Simulation summary

## Hf2SrCaO6 (P4/mmm)
r²SCAN results
average electron effective mass: 0.50 mₑ